At the a collision-limit estimate on r²SCAN-D4//PBE0-D3(BJ) with Lindemann falloff level, the gas-phase reaction Al(C2H5)3 → Al(C2H5)2 + C2H5 (remark: not checked against measurements) shows a log k upper limit (base 10, k in s⁻¹) at 300 °C and 100 Pa N<sub>2</sub> of -6.6.
At the a collision-limit estimate on CCSD(T)//PBE0-D3(BJ) with Lindemann falloff level, the gas-phase reaction SiBr(CH3)3 → Si(CH3)3 + Br (remark: not checked against measurements) shows a log k upper limit (base 10, k in s⁻¹) at 300 °C and 100 Pa N<sub>2</sub> of -21.3.
According to a collision-limit estimate on CCSD(T)//PBE0-D3(BJ) with Lindemann falloff, the gas-phase reaction CH3N(CH3)CHCH2 → CH3NCHCH2 + CH3 (remark: not checked against measurements) has a log k upper limit (base 10, k in s⁻¹) at 300 °C and 100 Pa N<sub>2</sub> of -7.3.
At the transition-state theory on r²SCAN-D4//PBE0-D3(BJ) with Lindemann falloff level, the gas-phase reaction Ir(hfac)(CO)2 → Ir(CF3)(CO)2 + CF3C(O)CHCO (hfac: hexafluoroacetylacetonate) (remark: the same calculation in ωB97M-V missed its lab check on main-group rates; the saddle lies below the separated products; a bond opens before this saddle, over an unknown barrier) shows a log k upper limit (base 10, k in s⁻¹) at 300 °C and 100 Pa N<sub>2</sub> of -7.7.
At the a collision-limit estimate on PBE0-D3(BJ) with Lindemann falloff level, the gas-phase reaction SiCl3N(CH3)2 → SiCl3N(CH2)(CH3) + H (remark: not checked against measurements) shows a log k upper limit (base 10, k in s⁻¹) at 300 °C and 100 Pa N<sub>2</sub> of -16.7.
According to a collision-limit estimate on ωB97M(2)//PBE0-D3(BJ) with Lindemann falloff, the gas-phase reaction SiCl3N(C(CH3)(NCH(CH3)2))(CH(CH3)2) → SiCl3N(C(CH3)(NCHCH3))(CH(CH3)2) + CH3 (remark: not checked against measurements) has a log k upper limit (base 10, k in s⁻¹) at 300 °C and 100 Pa N<sub>2</sub> of -10.4.
According to a collision-limit estimate on ωB97M(2)//PBE0-D3(BJ) with Lindemann falloff, the gas-phase reaction BHBr2 → BBr2 + H (remark: not checked against measurements) has a log k upper limit (base 10, k in s⁻¹) at 300 °C and 100 Pa N<sub>2</sub> of -26.8.
According to a collision-limit estimate on ωB97M-V//PBE0-D3(BJ) with Lindemann falloff, the gas-phase reaction Rh(EtCp)(CO)2 → Rh(CO)2 + EtCp (remark: not checked against measurements; unsure, as CCSD(T) disagrees) has a log k upper limit (base 10, k in s⁻¹) at 300 °C and 100 Pa N<sub>2</sub> of -12.4.